Computed values

HSE06-D3(BJ)//r2SCAN+rVV10 predicts that the reaction Ru(EtCp)* + H2 → RuH(EtCp)* + H* (with that H on an atom that held the fragment) on amorphous HfO2 with 6.7 OH per nm², carrying the product of O-H* + Ru(EtCp)2 → O-Ru(EtCp)* + EtCpH (1.19 nm² cell) (remark: not checked against measurements; one patch of a glass that a learned potential made; the reference surface relaxed to a lower form) has a transition-state energy (relative to the separated reactants) of 0.46 eV and a reaction energy (from the separated reactants to the adsorbed products) of 0.40 eV.

r²SCAN gives Si3Ge (space group P-4m2) with substitutional P occupying 1.56% of the Ge sublattice (1.9×10²⁰ atoms/cm³) (long-range-ordered alloy, regularly spaced neutral dopants, constrained to the pristine r2SCAN cell) (remark: the same calculation in HSE06 missed its lab check) a change from spin-orbit coupling in the optical effective mass (undoped host with as many electrons in rigid bands) of 0.0 %.

r2SCAN + transition-state theory with r2SCAN vibrations gives AlCu3 (No. 59) (stoichiometric, a < b) (remark: this method missed its lab check on diffusion in compounds; leaves out a mechanism that could be faster; a lower path may exist) a Arrhenius activation energy at 300 °C of the net-transport (not tracer) diffusivity of Cu (along c) of 1.95 eV, a log10 of the net-transport (not tracer) diffusivity of Cu in cm²/s at 100 °C (along c) of -27.6, a log10 of the net-transport (not tracer) diffusivity of Cu in cm²/s at 300 °C (along c) of -18.4, a log10 of the net-transport (not tracer) diffusivity of Cu in cm²/s at 400 °C (along c) of -15.9, a prefactor of the net-transport (not tracer) diffusivity of Cu (along c) of 0.05 cm²/s and an activation volume of the net-transport (not tracer) diffusivity of Cu (along c) of 0.87 atomic volumes.

r²SCAN gives the N-O pair (N_{i}–O_{i}) in 4H-CSi (4H polytype, charge -1, Cs symmetry, local vibrational mode: the 5th highest of 5, in a phonon gap) a share of the mode's kinetic energy (on a Si 1.74 Å from the defect's N) of 0.15, a share of the mode's kinetic energy (on a nearby C, the highest in share of 3 such) of 0.11, a share of the mode's kinetic energy (on a nearby C, the 2nd highest in share of 3 such) of 0.11, a share of the mode's kinetic energy (on the defect's N) of 0.08, a share of the mode's kinetic energy (on a C 1.42 Å from the defect's N) of 0.07 and a share of the mode's kinetic energy (on a nearby C, the 3rd highest in share of 3 such) of 0.07.

optB88-vdW//rev-vdW-DF2 gives the dissociation of adsorbed Al(C2H5)3Cl into adsorbed Al(C2H5)3 and Cl on the Al/Sc-terminated Al3Sc(111) surface (remark: the same calculation in rev-vdW-DF2 missed its lab check; the barrier may be too low, as DFT didn't follow the whole path) an activation barrier from the adsorbed reactant of 0.17 eV.

HSE06 predicts that O vacancy in the vicinity of the a-In3GaZn2O8/a-Al2O3 interface (site in the amorphous Al2O3 film, 3.2 Å off interface 1, CN = 3 (Al)) (remark: one site in one model; one charge is only metastable; not converged with the cell's size; a lower structure may be missing; this method missed its lab check; includes rebonding) has a vertical level above valence band of amorphous In3GaZn2O8 (charge +1 to +2) of 0.84 eV, a relaxation energy after the vertical transition (charge +1 to +2) of 3.59 eV and a mass-weighted displacement ΔQ between the charge states (+2/+1) of 14.4 amu^½ Å.

r2SCAN+rVV10 gives the reaction Si-O + H2O → Si-OH + H-O of one molecule with one Si-O bond in phosphosilicate glass with one P to eight Si (modelled as Si32P4O74) (at one 1.6 Å bond picked as typical, with the attacked Si bonded to 4 O, and the leaving O to 2 Si at an angle of 161° to the bond) (remark: barely checked against measurements; the glass is a bond-switching model; probably about 0.2 eV too low, to judge by coupled cluster on molecules) a transition-state energy (relative to the free gas and the empty glass) of 1.37 eV and an activation barrier (from the molecule's lowest state beside the bond) of 1.79 eV.

RPBE//rev-vdW-DF2 predicts that NO adsorbed on the Ru(0001) surface (remark: the same calculation in rev-vdW-DF2 missed its lab check) has an adsorption energy (negative if bound) of -2.18 eV and a formation energy (against NH3(g), H2O(g) and H2(g)) of 1.92 eV.

r2SCAN+rVV10//rev-vdW-DF2 predicts that SiCl2CH3 adsorbed on the Si-terminated Mo3Si(110) surface (remark: the same calculation in rev-vdW-DF2 missed its lab check) has a formation energy (against CH4(g), SiH4(g), HCl(g) and H2(g)) of -2.66 eV.

LAK on r2SCAN geometries gives an O atom (bonded to 2 In and 1 Ga; 3.15 Å from the defect) at an O vacancy (charge 0; the missing O was bonded to 2 In and 1 Ga; nearest metals In at 1.4 Å, Ga at 1.7 Å, In at 2.2 Å, Ga at 3.7 Å and Ga at 3.7 Å) in amorphous-phase InGaZnO4 (remark: such values missed their lab check; a learned potential made the glass) a quadrupole coupling C_Q of ¹⁷O of 2.32 MHz.

r2SCAN+rVV10 gives a free-standing (111) film of 10 cation layers cut from polar orthorhombic (Pca21) ZrO2 (polar axis c, with 1 × (F⁻ added on the positive face and O replaced by F on the negative face) per 46 Å² cell) (remark: not checked against measurements) a mean bond length of O bound to 4 cations (at the polarization's negative face) of 2.19 Å and a mean Bader charge of O bound to 4 cations (at the polarization's negative face) of -1.34 e.

PBEsol (partly with r2SCAN force constants) + T-matrix and Boltzmann transport predicts that Sb on the Al site in alpha-Al2O3 (No. 167) (charge state +2, free-carrier scattering neglected, defect concentration 1 × 10²⁰ cm⁻³, directionally averaged) (remark: the same calculation in r2SCAN missed its lab check on dopants that give free carriers; the defect's scattering is probably a little low) has a lattice thermal conductivity at 300 K (with only the defect's force-constant change) of 33.1 W/(m K).

rev-vdW-DF2 gives the (110) facet of CoAl, Al/Co-terminated, with adsorbed C2H5 (0.91 nm² surface supercell) a work function (1.1 per nm²) of 4.50 eV, a mean Bader charge per adsorbate (1.1 per nm²) of -0.59 e, a work function (2.2 per nm²) of 4.11 eV, a mean Bader charge per adsorbate (2.2 per nm²) of -0.61 e, a work function (3.3 per nm²) of 3.85 eV and a mean Bader charge per adsorbate (3.3 per nm²) of -0.58 e.

ωB97M-V//ωB97X-D3(BJ) predicts that gaseous TaF(NH2)⁺ (triplet, cation of: amidofluorotantalum) (remark: the singlet is spin-contaminated, so the true gap is probably about twice this; a ground state's spin is unsure) has an electronic energy of the singlet relative to the triplet of 0.07 eV.

B3LYP-D4/C-PCM with no outer waters predicts that Fe(NH3)(H2O)5²⁺ (aq) (octahedral, S = 2) has a highest harmonic wavenumber of 3832 cm-1.

ωB97M-V//ωB97X-D3(BJ) gives dissociative electron capture by gaseous WF3Cl to give WF2Cl⁻ and atomic fluorine (remark: not checked against measurements; a ground state's spin is unsure) a thermochemical threshold energy at 0 K of 3.83 eV.